the gas-phase dissociation n-C4H10 → CH3CHCH2CH3 + H, parent molecule: butane | r²SCAN-D4//ωB97X-D3(BJ) (remark: not checked against measurements) | bond cleavage energy at 0 K: 3.90 eV
gas-phase dissociation Ru(allyl)Br(CO)3 → Ru(allyl)(CO)3 + Br | PBE0-D3(BJ)//ωB97X-D3(BJ) (remark: not checked against measurements) | bond cleavage energy at 0 K: 2.95 eV
IrF2(NH2) + F channel of gas-phase IrF3(NH2) dissociation | ωB97M-V//ωB97X-D3(BJ) (remark: not checked against measurements) | bond cleavage energy at 0 K: 3.57 eV
GaCl(NC4H8) + Cl channel of gas-phase GaCl2(NC4H8) dissociation, ligand: pyrrolidino | ωB97M-V//ωB97X-D3(BJ) (remark: not checked against measurements) | bond cleavage energy at 0 K: 4.37 eV
gas-phase dissociation Zr(CH2SiMe3)Cl3 → ZrCl3 + CH2SiMe3 | B2GP-PLYP-D3(BJ)//ωB97X-D3(BJ) (remark: not checked against measurements) | bond cleavage energy at 0 K: 3.26 eV
the gas-phase dissociation AlO(OH) → Al(OH) + O | r²SCAN-D4//ωB97X-D3(BJ) (remark: not checked against measurements) | bond cleavage energy at 0 K: 4.53 eV
the gas-phase dissociation HfF(OH)3 → Hf(OH)3 + F | B2GP-PLYP-D3(BJ)//ωB97X-D3(BJ) (remark: not checked against measurements) | bond cleavage energy at 0 K: 6.92 eV
Te + SiH3 dissociation channel of the isolated Te(SiH3) molecule | B2GP-PLYP-D3(BJ)//ωB97X-D3(BJ) (remark: not checked against measurements) | bond cleavage energy at 0 K: 2.64 eV
gas-phase dissociation ZnMe(NiPr2) → Zn(NiPr2) + CH3 | ωB97M-V//ωB97X-D3(BJ) (remark: not checked against measurements) | bond cleavage energy at 0 K: 3.31 eV
gas-phase dissociation Rh(Me-amd)2 → Rh(Me-amd) + Me-amd, Me-amd: N,N'-dimethylacetamidinato | PBE0-D3(BJ)//ωB97X-D3(BJ) (remark: not checked against measurements; a ground state's spin is unsure) | bond cleavage energy at 0 K: 3.98 eV
GaBr2 + F channel of gas-phase GaFBr2 dissociation | ωB97M-V//ωB97X-D3(BJ) (remark: not checked against measurements) | bond cleavage energy at 0 K: 5.08 eV
CN + Cl channel of gas-phase ClCN dissociation, parent molecule: cyanogen chloride | ωB97M-V//ωB97X-D3(BJ) (remark: not checked against measurements) | bond cleavage energy at 0 K: 4.63 eV